We ran r2SCAN+rVV10 on Cr2SeS2 in No. 71 and found that its crystal density is 4.38 g cm⁻³ and its cohesive energy is 4.16 eV per atom.
When Cs3GaWO6 in C2 (no spin) is calculated with DFT (r2SCAN), the crystal density is 4.66 g cm⁻³ and the cohesive energy is 4.88 eV per atom.
We ran DFT (r2SCAN) on Cs2RbLuF6 in Fm-3m and found that its crystal density is 4.84 g cm⁻³, its decomposition energy (negative if stable) is 7 meV atom⁻¹ and its cohesive energy is 4.73 eV per atom.
We ran DFT (r2SCAN) on Zn2Mo3O8 in No. 186 and found that its crystal density is 6.36 g cm⁻³, its decomposition energy (negative if stable) is -31 meV atom⁻¹ and its cohesive energy is 5.27 eV per atom.
We ran r2SCAN+D4 on ZnSi3As2 in No. 119 and found that its crystal density is 3.98 g cm⁻³.
When beta-gallium oxide hydroxide in No. 31 is calculated with r2SCAN+rVV10, the crystal density is 5.46 g cm⁻³, the decomposition energy (negative if stable) is 10 meV atom⁻¹ and the cohesive energy is 4.54 eV per atom. Experimentally, GaO(OH) (orthorhombic, Pnma) has a density of 5.23 g/cm³ (298 K).
When BiTeBr in P3m1 is calculated with r2SCAN+rVV10, the crystal density is 6.57 g cm⁻³, the decomposition energy (negative if stable) is -38 meV atom⁻¹ and the cohesive energy is 2.73 eV per atom. Experiment gives BiTeBr (P3m1) a density of 6.65 g/cm³.
When Cs2BiCuBr6 in No. 225 is calculated with DFT (r2SCAN), the crystal density is 5.01 g cm⁻³, the decomposition energy (negative if stable) is 19 meV atom⁻¹ and the cohesive energy is 2.82 eV per atom.
When CaLa3ON3 in No. 160 is calculated with r2SCAN+rVV10, the crystal density is 6.11 g cm⁻³, the decomposition energy (negative if stable) is 46 meV atom⁻¹ and the cohesive energy is 5.99 eV per atom.
When Hf6TlBi in No. 225 is calculated with DFT (r2SCAN), the crystal density is 13.99 g cm⁻³, the cohesive energy is 5.34 eV per atom and the electronic DOS g(EF) is 0.763 per eV per atom.
When SrS4O13 in No. 1 (no spin) is calculated with r2SCAN+rVV10, the crystal density is 2.68 g cm⁻³ and the cohesive energy is 4.46 eV per atom.
We ran DFT (r2SCAN) on LiYO2 in No. 118 and found that its crystal density is 4.35 g cm⁻³ and its cohesive energy is 5.93 eV per atom. Measurements on LiYO2 (phase not stated) find a density of 4.12 g/cm³.
We ran DFT (r2SCAN) on Li4H in No. 166 and found that its crystal density is 0.63 g cm⁻³, its decomposition energy (negative if stable) is 42 meV atom⁻¹, its cohesive energy is 1.87 eV per atom and its electronic DOS g(EF) is 0.27 per eV per atom.
When MgPdCd in I4mm is calculated with DFT (r2SCAN), the crystal density is 7.65 g cm⁻³, the decomposition energy (negative if stable) is 33 meV atom⁻¹, the cohesive energy is 2.75 eV per atom and the electronic DOS g(EF) is 0.32 per eV per atom.
When Cs4PbO3 in No. 4 is calculated with r2SCAN+rVV10, the crystal density is 5.73 g cm⁻³, the decomposition energy (negative if stable) is 26 meV atom⁻¹ and the cohesive energy is 3.20 eV per atom.
When NaHfZrTe3 in No. 160 is calculated with DFT (r2SCAN), the crystal density is 7.15 g cm⁻³, the decomposition energy (negative if stable) is 51 meV atom⁻¹, the cohesive energy is 4.31 eV per atom and the electronic DOS g(EF) is 0.49 per eV per atom.
When BaSn2OF4 in No. 139 is calculated with r2SCAN+rVV10, the crystal density is 5.68 g cm⁻³, the decomposition energy (negative if stable) is 119 meV atom⁻¹ and the cohesive energy is 4.73 eV per atom.
When Ni2NbAl in Fm-3m is calculated with DFT (r2SCAN), the crystal density is 7.49 g cm⁻³, the decomposition energy (negative if stable) is 19 meV atom⁻¹, the cohesive energy is 5.28 eV per atom and the electronic DOS g(EF) is 0.54 per eV per atom.
When Pd2Hg in No. 62 is calculated with r2SCAN+rVV10, the crystal density is 14.01 g cm⁻³, the cohesive energy is 3.44 eV per atom and the electronic DOS g(EF) is 0.27 per eV per atom.
We ran r2SCAN+rVV10 on Ba2AuP7 in No. 11 and found that its crystal density is 4.54 g cm⁻³, its decomposition energy (negative if stable) is 82 meV atom⁻¹ and its cohesive energy is 3.94 eV per atom.
When Ca3(BO3)As in No. 167 is calculated with DFT (r2SCAN), the crystal density is 3.30 g cm⁻³, the decomposition energy (negative if stable) is 100 meV atom⁻¹ and the cohesive energy is 5.51 eV per atom.
We ran DFT (PBEsol) on Pt2InAs in No. 187 and found that its crystal density is 12.88 g cm⁻³ and its electronic DOS g(EF) is 0.39 per eV per atom.
We ran DFT (PBE) on YVGe3 in P63/mmc and found that its crystal density is 6.42 g cm⁻³, its decomposition energy (negative if stable) is 59 meV atom⁻¹, its cohesive energy is 4.61 eV per atom and its electronic DOS g(EF) is 0.39 per eV per atom.
We ran r2SCAN+rVV10 on Ca4PdAs2 in No. 65 and found that its crystal density is 3.26 g cm⁻³, its decomposition energy (negative if stable) is 284 meV atom⁻¹, its cohesive energy is 3.66 eV per atom and its electronic DOS g(EF) is 0.11 per eV per atom.